crystal & system & theory & remark & result \\
\hline
gas-phase reaction TeCl2 + H2O → TeCl(OH) + HCl & - & ωB97M-V//PBE0-D3(BJ) & not checked against measurements; the barrier from the reactants' complex may be much higher & one-step barrier height in enthalpy at 298 K with respect to the free reactants 52.5 kJ mol⁻¹; Gibbs free energy of activation at 298 K and 1 bar (one step, relative to separated reactants) 96 kJ mol⁻¹; Gibbs free energy of activation at 500 K and 1 bar (one step, relative to separated reactants) 126 kJ mol⁻¹; Gibbs free energy of activation at 700 K and 1 bar (one step, relative to separated reactants) 156 kJ mol⁻¹ \\
gas-phase reaction SiF3(NEtMe) → SiHF3 + MeN=CHMe & - & ωB97M-V//PBE0-D3(BJ) & not checked against measurements & ΔH‡ (298 K), one step 291.8 kJ mol⁻¹; Δ‡G (one step, 298 K, 1 bar) 293 kJ mol⁻¹; Δ‡G (one step, 500 K, 1 bar) 294 kJ mol⁻¹; Δ‡G (one step, 700 K, 1 bar) 295 kJ mol⁻¹ \\
homogeneous gas reaction in which SiCl(CH3)3 and SiH2Cl2 swap ligands to yield SiCl2(CH3)2 and SiH2ClCH3 & - & ωB97M-V//ωB97X-D3(BJ) & not checked against measurements & enthalpy of activation at 298 K (singlet pathway, from separated reactants) 226.3 kJ mol⁻¹ \\
gas-phase reaction Al(CH3)ClF → AlCl + CH3F & - & rev-vdW-DF2//PBE0-D3(BJ) & the same calculation in ωB97M-V missed its lab check on main-group barriers & enthalpy of activation at 298 K for a single step 383.6 kJ mol⁻¹ \\
gas-phase reaction Al(CH3CH(CH2)CH3)Cl2 → Al(CH3)Cl2 + CH3CHCH2 & - & CCSD(T)//PBE0-D3(BJ) & the same calculation in ωB97M-V missed its lab check on main-group barriers & enthalpy of activation at 298 K for a single step 153.3 kJ mol⁻¹ \\
gas-phase reaction GaH2Et → GaH + C2H6 & - & r²SCAN-D4//PBE0-D3(BJ) & not checked against measurements & ΔH‡ (298 K), one step 200.3 kJ mol⁻¹ \\
the gas-phase abstraction Ir(MeCp)(cod) + OH → Ir(cyclo[CH2CH2CHCHCH2CHCHCH])(MeCp) + H2O & cod: 1,5-cyclooctadiene & r²SCAN-D4//ωB97X-D3(BJ) & the same calculation in ωB97M-V missed its lab check on activation energies & enthalpic barrier at 298 K from infinitely separated reactants along the doublet reaction path -48.2 kJ mol⁻¹ \\
gas-phase reaction AlHMe2 + H2O → AlHMe(OH) + CH4 & - & ωB97M-V//PBE0-D3(BJ) & not checked against measurements; the reactants first form a complex; the barrier from the reactants' complex may be much higher & one-step barrier height in enthalpy at 298 K with respect to the free reactants -12.1 kJ mol⁻¹; Gibbs free energy of activation at 298 K and 1 bar (one step, relative to separated reactants) 34 kJ mol⁻¹; Gibbs free energy of activation at 500 K and 1 bar (one step, relative to separated reactants) 64 kJ mol⁻¹; Gibbs free energy of activation at 700 K and 1 bar (one step, relative to separated reactants) 94 kJ mol⁻¹ \\
gas-phase reaction GeMe3(NEt2) → GeMe3(NHEt) + C2H4 & - & PBE0-D3(BJ) & not checked against measurements & ΔH‡ (298 K), one step 252.1 kJ mol⁻¹; ΔS‡ (298 K, 1 bar), one step -5 J/(mol K) \\
the gas-phase reaction In(nBu)Cl2 → InHCl2 + C4H8 & C4H8: 1-butene & r²SCAN-D4//PBE0-D3(BJ) & not checked against measurements & ΔH‡ (298 K), one step 176.4 kJ mol⁻¹ \\
formation of SiHCl2 and CH3Cl from SiHCl3 and CH3 via gas-phase abstraction & - & CCSD(T)//ωB97X-D3(BJ) & the same calculation in ωB97M-V missed its lab check on activation energies & enthalpic barrier at 298 K from infinitely separated reactants along the doublet reaction path 143.6 kJ mol⁻¹ \\
the gas-phase reaction AlH2(NHMe) → AlH3 + HN=CH2 & - & ωB97M-V//PBE0-D3(BJ) & not checked against measurements; the saddle lies below the separated products & ΔH‡ (298 K), one step 162.2 kJ mol⁻¹; Δ‡G (one step, 298 K, 1 bar) 164 kJ mol⁻¹; Δ‡G (one step, 500 K, 1 bar) 165 kJ mol⁻¹; Δ‡G (one step, 700 K, 1 bar) 167 kJ mol⁻¹ \\
gas-phase reaction HfCpCl3 + Si(NH2)(OSiH3)3 → Hf(NH2)Cl3 + Si(OSiH3)3(cyclo[CHCHCHCHCH]) & second reactant: a molecular model of an amino group on oxide; surface modeled: silicon oxynitride & PBE0-D3(BJ)//ωB97X-D3(BJ) & not checked against measurements; the saddle lies below the separated products; another of the model's groups binds in the highest saddle, which may lie too low & enthalpy of activation at 298 K (singlet pathway, from separated reactants) 93.0 kJ mol⁻¹ \\
gas-phase reaction AsH2(tBu) + H2O → AsH2(OH) + isobutane & - & PBE0-D3(BJ) & not checked against measurements; the barrier from the reactants' complex may be much higher & one-step barrier height in enthalpy at 298 K with respect to the free reactants 249.7 kJ mol⁻¹; activation entropy at 298 K and 1 bar for a single step, relative to separated reactants -144 J/(mol K) \\
gas-phase reaction MoCpMe(CO)3 + NH3 → MoMe(NH2)(CO)3 + CpH & - & CCSD(T)//PBE0-D3(BJ) & not checked against measurements; the barrier from the reactants' complex may be much higher & one-step barrier height in enthalpy at 298 K with respect to the free reactants 226.1 kJ mol⁻¹ \\
gas-phase reaction GeH3(NEtMe) → GeH4 + MeN=CHMe & - & CCSD(T)//PBE0-D3(BJ) & not checked against measurements & ΔH‡ (298 K), one step 314.5 kJ mol⁻¹ \\
homogeneous gas-phase protolytic reaction between HfI4 and N2H4 producing Hf(NH2NH)I3 and HI & - & PW6B95-D3(BJ)//ωB97X-D3(BJ) & the same calculation in ωB97M-V missed its lab check on activation energies; the saddle lies below the separated products & enthalpy of activation at 298 K (singlet pathway, from separated reactants) -4.0 kJ mol⁻¹ \\
gas-phase abstraction Ir(MeCp)(chd) + CH3 → Ir(cyclo[CH2CHCHCHCHCH])(MeCp) + CH4 & chd: 1,3-cyclohexadiene & r²SCAN-D4//ωB97X-D3(BJ) & the same calculation in ωB97M-V missed its lab check on activation energies & enthalpic barrier at 298 K from infinitely separated reactants along the doublet reaction path 19.2 kJ mol⁻¹ \\
gas-phase reaction Al(CH3CH(CH2)CH3)2(Me-amd) → Al(CH3NC(CH2)NCH3)(CH3CH(CH2)CH3) + CH3CH(CH3)CH3 & Me-amd: N,N'-dimethylacetamidinate & PBE0-D3(BJ) & the same calculation in ωB97M-V missed its lab check on main-group barriers & enthalpy of activation at 298 K for a single step 234.3 kJ mol⁻¹; entropy of activation at 298 K and 1 bar for a single step -43 J/(mol K) \\
the gas-phase oxidative addition Ir(acac)(CO) + N2H4 → Ir(acac)(NH2)2(CO) & acac: acetylacetonate & PW6B95-D3(BJ)//ωB97X-D3(BJ) & the same calculation in ωB97M-V missed its lab check on activation energies; spin-contaminated & enthalpy of activation at 298 K (singlet pathway, from separated reactants) 2.7 kJ mol⁻¹ \\
the gas-phase reaction GeBr4 + HF → GeFBr3 + HBr & - & r²SCAN-D4//PBE0-D3(BJ) & not checked against measurements; the barrier from the reactants' complex may be much higher & one-step barrier height in enthalpy at 298 K with respect to the free reactants 99.7 kJ mol⁻¹ \\
homogeneous gas-phase protolytic reaction between Ni(CH2CHCH2)2 and HCOOH producing Ni(CH2CHCH2)(HCOO) and CH3CHCH2 & - & r²SCAN-D4//ωB97X-D3(BJ) & the same calculation in ωB97M-V missed its lab check on activation energies & enthalpy of activation at 298 K (singlet pathway, from separated reactants) -2.1 kJ mol⁻¹ \\
gas-phase reaction Zr(OMe)4 + H2S → Zr(OMe)3(SH) + MeOH & - & ωB97M-V//PBE0-D3(BJ) & not checked against measurements; the saddle lies below the separated products; the barrier from the reactants' complex may be much higher & one-step barrier height in enthalpy at 298 K with respect to the free reactants 14.5 kJ mol⁻¹; Gibbs free energy of activation at 298 K and 1 bar (one step, relative to separated reactants) 57 kJ mol⁻¹; Gibbs free energy of activation at 500 K and 1 bar (one step, relative to separated reactants) 85 kJ mol⁻¹; Gibbs free energy of activation at 700 K and 1 bar (one step, relative to separated reactants) 113 kJ mol⁻¹ \\
gas-phase reaction Rh(allyl)(chd) + H2 → RhH(chd) + propene & chd: 1,3-cyclohexadiene & PBE0-D3(BJ) & not checked against measurements; a lower saddle may have been missed; oxidative addition wasn't searched & one-step barrier height in enthalpy at 298 K with respect to the free reactants 152.7 kJ mol⁻¹; activation entropy at 298 K and 1 bar for a single step, relative to separated reactants -112 J/(mol K) \\
gas-phase reaction Hf(CH3O)(MeCp)2(CH3) + SiH3NHSiH3 → Hf(N(SiH3)2)(MeCp)2(CH3) + CH3OH & second reactant: a molecular model of an imide bridge; surface modeled: silicon nitride & r²SCAN-D4//ωB97X-D3(BJ) & not checked against measurements & enthalpy of activation at 298 K (singlet pathway, from separated reactants) 52.6 kJ mol⁻¹ \\
gas-phase oxidative addition Rh(C2H4)(acac) + Si2H6 → Rh(C2H4)(SiH3)2(acac) & acac: acetylacetonate & r²SCAN-D4//ωB97X-D3(BJ) & the same calculation in ωB97M-V missed its lab check on activation energies & enthalpy of activation at 298 K (singlet pathway, from separated reactants) -125.4 kJ mol⁻¹ \\
gas-phase reaction HfI4 + Si(NH2)4 → Hf(NHSi(NH2)3)I3 + HI & second reactant: a molecular model of an amino group; surface modeled: silicon nitride & PBE0-D3(BJ)//ωB97X-D3(BJ) & not checked against measurements; another of the model's groups binds in the highest saddle, which may lie too low & enthalpy of activation at 298 K (singlet pathway, from separated reactants) -18.3 kJ mol⁻¹ \\
gas-phase reaction Si2Cl6 → SiCl4 + SiCl2 & - & CCSD(T)//PBE0-D3(BJ) & the same calculation in ωB97M-V missed its lab check on main-group barriers & enthalpy of activation at 298 K for a single step 199.7 kJ mol⁻¹ \\
gas-phase reaction BH3 → BH + H2 & - & PBE0-D3(BJ)//ωB97M-V & not checked against measurements; the saddle lies below the separated products & ΔH‡ (298 K), one step 360.3 kJ mol⁻¹ \\
the gas-phase reaction Si(NHMe)(OMe)3 → SiH(OMe)3 + HN=CH2 & - & ωB97M-V//PBE0-D3(BJ) & not checked against measurements & ΔH‡ (298 K), one step 327.8 kJ mol⁻¹; Δ‡G (one step, 298 K, 1 bar) 338 kJ mol⁻¹; Δ‡G (one step, 500 K, 1 bar) 342 kJ mol⁻¹; Δ‡G (one step, 700 K, 1 bar) 346 kJ mol⁻¹ \\
the gas-phase reaction Ta(NtBu)(NEt2)3 + NH3 → Ta(NtBu)(NH2)(NEt2)2 + HNEt2 & - & PBE0-D3(BJ) & not checked against measurements; the barrier from the reactants' complex may be much higher & one-step barrier height in enthalpy at 298 K with respect to the free reactants 27.8 kJ mol⁻¹; activation entropy at 298 K and 1 bar for a single step, relative to separated reactants -179 J/(mol K) \\
gas-phase reaction TaCl4(O2CH) → TaHCl4 + CO2 & - & r²SCAN-D4//PBE0-D3(BJ) & not checked against measurements & ΔH‡ (298 K), one step 131.2 kJ mol⁻¹ \\